Calculated properties

Q: What does r2SCAN+rVV10 give for one Bi atom on free-standing monolayer 1H-MoS2 with two neighbouring empty S columns (where it lands) (remark: this method missed its lab check)?
A: The perpendicular distance from the mid-plane of the sheet is 2.23 Å.

Q: What does r2SCAN with half a core hole give for an O atom (of a hydroxyl; neighbours In at 2.20 Å (which has 6 O), In at 2.27 Å (6 O), In at 2.37 Å (5 O); H at 0.977 Å; 0.98 Å from the defect) at interstitial H (charge +1; as a hydroxyl; nearest metals In at 2.5 Å, In at 2.7 Å, In at 2.7 Å, In at 2.9 Å and In at 3.2 Å) in amorphous InGaO_x (In/Ga = 3/1) (remark: such values missed their lab check; a learned potential made the glass)?
A: The E$_{onset}$(with defect) − E$_{onset}$(without defect) for the same atom's O K-edge absorption is 2.45 eV and the shift in the center of gravity of the O K-edge absorption relative to the same atom without the defect is 1.57 eV.

Task: estimate the r2SCAN on HSE06 geometries result for C on Si's site next to interstitial Cr in diamond cubic Si in Fd-3m (charge 0, spin 2, about Cs symmetry).
Answer: sum of C atomic spin populations -0.04 electrons, sum of Cr atomic spin populations 3.47 electrons and sum of Si atomic spin populations 0.57 electrons

Task: estimate the transition-state theory on optB88-vdW//r2SCAN+rVV10 result for the reaction O-H* + benzaldehyde → O-(benzaldehyde·H)* on a-Al$_{2}$O$_{3}$ with an OH site density of 7.2 sites/nm² (1.11 nm² surface unit cell, gas-phase pressure of 10 Pa) (remark: r2SCAN+rVV10 missed its lab check on sticking probabilities; a higher saddle may lie on the way; no saddle was found; one patch of a glass that a learned potential made; other bonds change too; the path is probably at a poor site; the product can fall back, so it assumes a further step that takes 1 s; the slab has a lower form).
Answer: log10 of the net turnover frequency in s⁻¹ at 150 °C, neglecting competing reactions -6.6, log10 of the net turnover frequency in s⁻¹ at 250 °C, neglecting competing reactions -7.8, log10 of the net turnover frequency in s⁻¹ at 350 °C, neglecting competing reactions -9.0 and log10 of the net turnover frequency in s⁻¹ at 450 °C, neglecting competing reactions -9.9

Q: What does ωB97M-V/SMD//B3LYP-D4 with no outer waters and a literature proton hydration energy give for the deprotonation of aqueous [Cr(C$_{3}$H$_{4}$N$_{2}$)(H$_{2}$O)$_{5}$]³⁺ to give [Cr(C$_{3}$H$_{4}$N$_{2}$)(OH)(H$_{2}$O)$_{4}$]²⁺ and H⁺ (ligand, in any protonation state: imidazole) (remark: this method missed its lab check; the method's mean absolute error on like measurements is 4.1 log units)?
A: The pK_a at 25 °C is -4.4 and the ΔG° of reaction at 25 °C is -25.1 kJ/mol.

Task: estimate the HSE result for Mo at the Ga position (MoGa) in wurtzite gallium nitride in P6$_{3}$mc, #186 (total magnetic moment 1 μB for q = +2 and 2 μB for q = +1).
Answer: (+/2+) charge transition level above the VBM 1.26 eV and (+/2+) charge transition level below the CBM 1.95 eV

Task: estimate the HSE result for Er at the Sb position (ErSb) in orthorhombic antimony triselenide (4c Wyckoff site, 6 Se neighbors at an average of 2.95 Å, chemical potentials referenced to the elemental phases (Δμ$_{i}$ = 0)) (remark: the guest's 4f shell is frozen; not checked against measurements).
Answer: midgap formation energy -4.30 eV, energetically most favorable charge state, Fermi level halfway between VBM and CBM 0.00 e, defect formation energy ΔH$_{D}$,q (q = +2, E$_{F}$ = E$_{V}$) -4.93 eV, defect formation energy ΔH$_{D}$,q (q = 0, E$_{F}$ = E$_{V}$) -4.30 eV and defect formation energy ΔH$_{D}$,q (q = -2, E$_{F}$ = E$_{V}$) -1.59 eV

Task: estimate the r²SCAN result for an O substitutional (OGe) in diamond-cubic germanium in Fd-3m, #227 (at the measured lattice, charge -2, Cs symmetry, local vibrational mode: the 2nd highest of 2).
Answer: harmonic ¹⁶O → ¹⁸O isotope shift for the defect O atom -4.6 1/cm

Task: estimate the LAK on r2SCAN geometries result for an O atom (bonded to 3 In at 2.01 to 2.21 Å) in amorphous InGaZnO_x (In/Ga/Zn molar ratio 3/1/2) (quenched structure 5, no defects) (remark: such values missed their lab check; a learned potential made the glass).
Answer: ¹⁷O C_Q 3.92 MHz

Q: What does B2GP-PLYP-D3(BJ)//ωB97X-D3(BJ) give for the gas-phase dissociative ionization e⁻ + W(NtBu) → W⁺ + NtBu + 2 e⁻ (remark: not checked against measurements; spin-contaminated)?
A: The E$_{th}$ (thermochemical, 0 K) is 13.35 eV.

Q: What does CCSD(T)//ωB97X-D3(BJ) give for the gas-phase dissociative electron attachment e⁻ + InHMe → InH + CH3⁻ (remark: not checked against measurements)?
A: The E$_{th}$ (thermochemical, 0 K) is 1.00 eV.

Q: What does optB88-vdW//rev-vdW-DF2 give for the reaction Si(CH3)(N(C(CH3)(NCH3))(CH3))* → Me-amd* + SiCH3* on Ru(0001) (Me-amd: N,N'-dimethylacetamidinate) (remark: not checked against measurements)?
A: The reaction energy with each species adsorbed separately is -0.22 eV.